α-Al2O3 (R-3c), Ge-Hf pair (Ge_Al–Hf_Al), ground-state structure at each charge state q
functional: DFT-HSE06
remark: not checked against measurements
hydrostatic strain-induced shift in formation energy for charge state q = 0 at ΔV/V = -1.5%: 484 meV
hydrostatic strain-induced shift in formation energy for charge state q = 0 at ΔV/V = +1.5%: -471 meV
change in defect formation energy at -2% biaxial strain in the (001) plane for charge state 0: 1128 meV
change in defect formation energy at +2% biaxial strain in the (001) plane for charge state 0: -1076 meV
formation energy change ΔE_form of the defect in charge state 0 (uniaxial stress ∥ [100], -1% strain): 194 meV
formation energy change ΔE_form of the defect in charge state 0 (uniaxial stress ∥ [100], +1% strain): -192 meV